Computed values

[optB88-vdW//r2SCAN+rVV10] bare W(110), Mo(CO)6 adsorbed on a full inhibitor layer of (dimethylamino)dimethyl(octyl)silane (bound by SiMe2(nOct)(NMe2) → SiC11H26N* + CH3*; 1.3 per nm²), 1.48 nm² cell (remark: not checked against measurements; it binds more strongly between the inhibitors): molecular adsorption energy (negative if bound) = -0.84 eV
[rev-vdW-DF2//r2SCAN+rVV10] bare Cu(100), MoCl5 adsorbed on a full inhibitor layer of butanethiol (bound by BuSH → C4H9S* + ½ H2; 5.9 per nm²), less one molecule per cell,, 1.01 nm² cell (remark: not checked against measurements; it binds more strongly between the inhibitors; the adsorbed precursor is ionized, so this holds only at about one per cell; the reference layer relaxed to a lower form): molecular adsorption energy (negative if bound) = -1.52 eV
[ωB97M-V//r2SCAN+rVV10] amorphous HfO₂ (6.7 OH/nm²) after the reaction Mo(C₆H₆)₂ → Mo(C₆H₆)* + C₆H₆, H2 adsorbed, simulation cell cross-section 1.19 nm² (remark: not checked against measurements; one patch of a glass that a learned potential made; the precursor's own reaction is doubtful; the reference surface relaxed to a lower form): molecular adsorption energy (negative if bound) = -0.09 eV
[HSE06-D3(BJ)//r2SCAN+rVV10] hydroxylated hexagonal La2O3(0001), with 10.0 OH per nm², MoO2Cl2 adsorbed on a full inhibitor layer of butanethiol (bound by BuSH + OH* → C4H9S* + H2O; 5.8 per nm²), 1.20 nm² cell (remark: not checked against measurements; the slab has a lower form; the surface has many forms, and lower ones may exist): molecular adsorption energy (negative if bound) = -0.35 eV
[r2SCAN+rVV10] (2×1)-reconstructed Si(100) with each dimer capped by one OH and one H (OH groups all on the same side of the row), methoxo(methyl)bis(methylcyclopentadienyl)hafnium adsorbed, simulation cell cross-section 1.18 nm² (remark: not checked against measurements): molecular adsorption energy (negative if bound) = -1.06 eV
[ωB97M-V//r2SCAN+rVV10] amorphous SiO2 with 4.1 OH per nm², bis(ethylcyclopentadienyl)ruthenium adsorbed on a full inhibitor layer of (tert-butyl)(dimethylamino)dimethylsilane (bound by SiMe2(tBu)(NMe2) + H* → SiC6H15* + C2H7N; 2.1 per nm²), less one molecule per cell,, 1.45 nm² cell (remark: not checked against measurements; one patch of a glass that a learned potential made; the slab has a lower form): molecular adsorption energy (negative if bound) = -1.06 eV
[rev-vdW-DF2//r2SCAN+rVV10] Ru(0001) (clean surface), triisobutylaluminium adsorbed on a full inhibitor layer of butanethiol (bound by BuSH → C4H9S* + ½ H2; 5.7 per nm²), simulation cell cross-section 1.57 nm² (remark: not checked against measurements): molecular adsorption energy (negative if bound) = -0.61 eV
[r2SCAN+rVV10] pristine cubic TaN(100), distorted, MoCl5 adsorbed on a full inhibitor layer of butylphosphonic acid (bound by BuPO3H2 → PC4H10O3* + ½ H2; 5.2 per nm²), simulation cell cross-section 1.54 nm² (remark: not checked against measurements; its electronic state is in doubt; the adsorbed precursor is ionized, so this holds only at about one per cell; the ideal slab's distortion is peculiar to this cell): molecular adsorption energy (negative if bound) = -2.20 eV
[HSE06-D3(BJ)//r2SCAN+rVV10] amorphous Si3N4 with 4.3 NH2 and 4.3 NH per nm², carrying the product of N-H* + Ru(acac)3 → N-Ru(acac)2* + Hacac, H2 adsorbed, 2.33 nm² cell (remark: not checked against measurements; one patch of a glass that a learned potential made; the slab has a lower form): molecular adsorption energy (negative if bound) = -0.10 eV
[rev-vdW-DF2//r2SCAN+rVV10] Si0.5Ge0.5(100)-(2×1), with one H on each dimer atom, bis(ethylcyclopentadienyl)ruthenium adsorbed, 1.22 nm² cell (remark: not checked against measurements; one random arrangement of the alloy): molecular adsorption energy (negative if bound) = -0.62 eV
[rev-vdW-DF2//r2SCAN+rVV10] model native oxide of W: a-WO₃, 4.1 OH nm⁻², H2 adsorbed on a full inhibitor layer of 3-hexyne (bound by hexyne + H* → C6H11*; 2.7 per nm²), simulation cell cross-section 1.46 nm² (remark: r2SCAN+rVV10 missed its lab check on layers' densities and losses; one patch of a glass that a learned potential made): molecular adsorption energy (negative if bound) = -0.04 eV
[ωB97M-V//r2SCAN+rVV10] hydroxylated monoclinic ZrO2(-111), with 4.5 bridging OH per nm², carrying the product of Ru(acac)2(CO)2 → Ru(acac)(CO)2* + acac*, H2 adsorbed, simulation cell cross-section 1.33 nm² (remark: not checked against measurements; the precursor's own reaction is doubtful): molecular adsorption energy (negative if bound) = -0.11 eV